First-principles data

LAK on r2SCAN geometries predicts that an O atom (bonded to 1 In, 1 Ga and 1 Zn; 3.39 Å from the defect) at an O vacancy (charge 0; the missing O was bonded to 2 In and 2 Zn; nearest metals In at 1.7 Å, Zn at 1.9 Å, In at 2.1 Å, Zn at 2.1 Å and Ga at 3.4 Å) in amorphous InGaZnO4 of low density (5.24 g/cm³) (remark: such values missed their lab check; a learned potential made the glass; the sign means little, as η is near 1) has a C_Q(¹⁷O) of -3.05 MHz.